TiSi (titanium silicide) [Pnma], Au interstitial defect (Au_i)
functional: DFT (r2SCAN)
remark: not checked against measurements; it pushes an atom of Si off its site
dissolution energy of Au, referenced to bulk Au: 4.38 eV

asymmetric 48.9° grain boundary (1 -4 0)/(-10 -2 7) (Σ51) in fluorite PtAl2
functional: DFT (PBEsol)
remark: not checked against measurements
GB energy: 0.87 J/m^2

NbSi2 [P6222], free-standing 0.48 nm diameter [0001] nanowire, 8 atoms per repeat, as Nb3Si5, 300 K, current along the wire
functional: PBEsol on rescaled r2SCAN geometries
remark: not checked against measurements; partly reconstructed from the ideal cut; very sensitive to the Fermi level
conductance in the ballistic limit (Fermi energy shifted by -0.2 eV): 0.815 G₀
conductance in the ballistic limit (Fermi energy shifted by -0.1 eV): 0.996 G₀
conductance in the ballistic limit (Fermi energy shifted by +0.1 eV): 1.76 G₀
conductance in the ballistic limit (Fermi energy shifted by +0.2 eV): 2.79 G₀

β-Si3N4(0001) (NH2: 6.0 nm⁻², NH: 6.0 nm⁻²), band of the symmetric N-H stretch of NH2 bonded to Si (one mode per cell) at the reacting site before the step N-HfCl3* + N2H4 → N-HfCl2(NHNH2)* + HCl (earlier: HfCl4 binds at N-H and loses Cl as HCl), 1.5 nm² cell
functional: rev-vdW-DF2
remark: not checked against measurements
infrared intensity per cell for polarization perpendicular to the surface: 2.4 km/mol

amorphous In-Ga oxide (In:Ga = 1:5), Ga atom (bonded to 4 O; 3.63 Å from the defect) at interstitial H (charge -1; as a hydroxyl; nearest metals Ga at 2.2 Å, Ga at 2.3 Å, In at 2.7 Å, Ga at 3.3 Å and Ga at 3.6 Å)
functional: DFT (r2SCAN)
remark: such values missed their lab check; a learned potential made the glass; the structure isn't a minimum in HSE06; it may ionize in a larger cell; metals trap two of the electrons, and in HSE06 such forms are almost never as stable as charge +1
NQCC C_Q for Ga-71: -15.8 MHz
quadrupole asymmetry parameter η: 0.46

HfO2 [Pca21], Ta on Hf's site next to Y on Hf's site, charge -1, spin 1/2, about C1 symmetry, nucleus: Hf with 7 O at 2.03 to 2.24 Å, 3.39 Å from the atom with the most spin
functional: PBEsol on HSE06 geometries
remark: the electron may be partly the host's own
site spin magnetisation (Voronoi-cell integration): 0.013 electrons

monoclinic HfO2 (P21/c) alloyed with Y and V at 3.12% and 3.12% of the metal sites, respectively, stress-free, one quasi-random Hf30YVO64 cell
functional: HSE06 on r2SCAN+rVV10 geometries
remark: not checked against measurements
total energy relative to the ferroelectric orthorhombic phase (Pca21): -56.7 meV per formula unit

a-InGaZnO (In:Ga:Zn = 10:1:1) with one O atom replaced by Cl, mean over sites
functional: r2SCAN + transition-state theory
remark: a learned potential made the glass; not checked against measurements; a lower hop is often missed; one hop doesn't show how mobile it is
decimal logarithm of the per-second rate for Cl hopping to another site over the lowest barrier, charge +1, at 100 °C: -9.8
decimal logarithm of the per-second rate for Cl hopping to another site over the lowest barrier, charge +1, at 250 °C: -3.2
decimal logarithm of the per-second rate for Cl hopping to another site over the lowest barrier, charge +1, at 400 °C: 0.5